At the optB88-vdW on rev-vdW-DF2 geometries level, an ordered monolayer of the phosphonic acid C6H7O3P (R-PO(OH)2 → RPO3H* + ½ H2, R = phenyl) on bare θ-TaN(0001), ending in Ta (surface density 3.36 molecules per nm², 1 in each cell) (remark: not checked against measurements; noisy by about 0.05 eV) shows a work function of the uncoated surface of 5.26 eV.
According to HSE06, S on N's site next to a vacancy of Al in wurtzite AlN in P63mc (net spin 2 μB at charge 0 and 1 μB at charge -1, in a metastable form at charge -1) (remark: the carrier changes its orbital on the way; from an extrapolated curve; such barriers missed their lab check, and real ones can be far lower) has a classical capture barrier from the configuration-coordinate curves (electron capture at charge 0) of 2.34 eV and a classical capture barrier from the configuration-coordinate curves (hole capture at charge -1) of 0.67 eV.
According to PBEsol on HSE06 geometries, an osmium-on-titanium substitution (OsTi) in rutile titanium(IV) oxide in P42/mnm (charge 0, spin 1, about D2h symmetry, nucleus: O with 2 Ti at 1.90 to 1.97 Å and 1 Os at 2.01 Å, 2.01 Å from the atom with the most spin, mean of 4 alike) has an isotropic ¹⁷O hyperfine coupling a of -0.64 MHz, an axial ¹⁷O hyperfine coupling b (A∥ = a + 2b) of -4.34 MHz, a quadrupole coupling eQVzz/h of ¹⁷O of -3.63 MHz and a net spin on the atom (in its Voronoi cell) of 0.063 electrons.
At the rev-vdW-DF2 level, the reaction Ir(C2H4)2(Cp)* + O* → Ir(C2H4)2* + cyclo[CH(O)CHCHCHCH]* on Ir(100) (remark: this method puts whole depositions too far uphill; a bond is so stretched that an adsorbate may be little more than its pieces) shows a reaction energy (each species adsorbed separately) of -3.36 eV.
At the HSE06 level, interstitial platinum (Pt_i) in sapphire (aluminium oxide) (M_tot = 1 μ_B at q = -1, M_tot = 0 μ_B at q = -2, metastable state at q = -2) (remark: one charge is never the lowest (negative U); such values missed their lab check) shows an emission width at 0 K (hole capture at charge -2) of 0.58 eV.
According to r²SCAN, a tin-on-silicon substitution next to a sulfur-on-oxygen substitution (SnSi–SO) in α-quartz silicon(IV) oxide (spin magnetic moments of 1 and 0 μB in charge states +1 and 0, respectively) (remark: from an extrapolated curve; such barriers missed their lab check, and real ones can be far lower) has a classical capture barrier from the configuration-coordinate curves (hole capture at charge 0) of 0.02 eV and a Marcus capture barrier (hole capture at charge 0) of 0.04 eV.
According to PBEsol on HSE06 geometries, a magnesium-on-hafnium substitution next to a carbon-on-oxygen substitution (MgHf–CO) in monoclinic hafnium dioxide (charge 0, spin 1, on the O site with 3 Hf at a mean 2.08 Å, about C1 symmetry, nucleus: Mg with 6 O at 1.99 to 2.31 Å and 1 C at 2.36 Å, part of the defect, 2.36 Å from the atom with the most spin) (remark: the ground state is unsure; the isotropic part lacks core polarization) has an isotropic ²⁵Mg hyperfine coupling a of 0.33 MHz and an axial ²⁵Mg hyperfine coupling b (A∥ = a + 2b) of -0.33 MHz.
At the HSE06 level, a vacant Si site near the interface of SiO2 on 4H-SiC(11-20) (site coordinated to 4 C in the 4H-SiC layer, at a distance of 2.3 Å from interface 1) (remark: one site in one model; the defect moves or rebonds away from this site; its rebonding leaves an atom further out short of a bond; a broken-symmetry spin state; this method missed its lab check) shows a vertical level above valence band of 4H-SiC (charge +1 to 0) of 2.80 eV, a relaxation energy after the vertical transition (charge +1 to 0) of 0.94 eV, a vertical level above valence band of 4H-SiC (charge 0 to +1) of 1.23 eV, a relaxation energy after the vertical transition (charge 0 to +1) of 0.63 eV and a mass-weighted displacement ΔQ between the charge states (+1/0) of 4.0 amu^½ Å.
At the PBEsol level, the band of the bend of SiH bonded to three Si (4 modes per cell) at the reacting site after the step Si-H* + Hf(NEt2)4 → Si-Hf(NEt2)3* + HNEt2 on Si(100)-(2×1) with the dangling bond of each dimer atom saturated by H (computational cell 1.2 nm² in area) (remark: not checked against measurements; the product may have lower forms) shows an infrared intensity (per cell, field normal to the surface) of 0.4 km/mol.
According to RPBE//rev-vdW-DF2, the reaction Hf(N(CH3)2)4(NH3)* → Hf(N(CH3)2)4(NH2)* + H* on Hf/N-terminated HfN(100) (remark: this method puts whole depositions too far uphill) has a reaction energy (each species adsorbed separately) of -1.91 eV.
According to LAK on r2SCAN geometries, an O atom (neighbours Ga at 1.81 Å (which has 4 O), Zn at 1.92 Å (4 O), Zn at 2.01 Å (4 O); 3.58 Å from the defect) at an O vacancy holding one H (charge -1; as H on metal; the missing O was bonded to 2 Ga and 2 Zn; nearest metals Ga at 1.7 Å, Zn at 2.1 Å, Ga at 2.3 Å, Zn at 2.4 Å and Zn at 2.8 Å) in amorphous Ga-Zn-O with Ga:Zn = 1:1 (remark: such values missed their lab check; a learned potential made the glass; it may ionize in a larger cell; metals trap two of the electrons) has a quadrupole coupling C_Q of ¹⁷O of 5.20 MHz and a field-gradient asymmetry η of 0.25.
According to harmonic transition-state theory on rev-vdW-DF2, the reaction SiF3N(CH3)2* → N(CH3)2* + SiF3* on Mo/Si-terminated tetragonal MoSi2(110) (remark: this method missed its lab check on barriers; DFT didn't follow the whole path) has a log10 of the forward rate constant in s⁻¹ (200 °C) of 8.0, a log10 of the forward rate constant in s⁻¹ (300 °C) of 8.7, a log10 of the forward rate constant in s⁻¹ (400 °C) of 9.2, a log10 of the backward rate constant in s⁻¹ (300 °C, per site at unit coverages) of 1.9 and a log10 of the reaction probability per collision from the gas (300 °C) of -3.3.
According to TASK on r2SCAN geometries, F-43m GaSb containing 2.7×10²⁰ cm⁻³ of Mg_Ga defects (1.56% of Ga sites) (ordered doping with neutral centers, lattice parameters constrained to undoped r2SCAN+rVV10 values, excluding spin-orbit coupling) (remark: not checked against measurements) has a Fermi level below the valence band edge (undoped host with as many holes in rigid bands) of 0.175 eV and a density of states at the Fermi level (undoped host with as many holes in rigid bands) of 2.5e+21 per eV per cm³.
According to LAK on r2SCAN geometries, an O atom (bonded to 3 In and 1 Ga at 1.81 to 2.63 Å) in amorphous In-Ga-O with In:Ga = 2:1 (pristine, quenched model 3) (remark: such values missed their lab check; a learned potential made the glass) has a quadrupole coupling C_Q of ¹⁷O of 2.91 MHz.
According to rev-vdW-DF2, the band of the C-H stretch of CH bonded to three C (16 modes per cell) on diamond(100)-(2×1), with one H on each dimer atom (computational cell 1.0 nm² in area) has a mean length of the stretching bonds of 1.106 Å.
According to HSE06-D3(BJ)//r2SCAN+rVV10 with a ωB97M-V cluster correction, the etch step (*Ge)SiCl3 + Cl(g) → *Ge• + SiCl4(g) (Cl• breaking the last Si-Ge back bond, from the Si side; once the site has reacted with 2 Cl2) on Si0.5Ge0.5(100)-(2×1) with its dimer atoms each bearing one Cl (at a site where one Si atom starts bonded to Cl at 2.07, Cl at 2.07, Cl at 2.09, Cl at 2.68, Ge at 2.55 Å, 1.22 nm² cell) (remark: not checked against measurements; includes the strain of a crowded layer; one random arrangement of the alloy; without the halogen atom's spin-orbit coupling) has an adsorption energy before reaction (negative if bound) of -0.29 eV.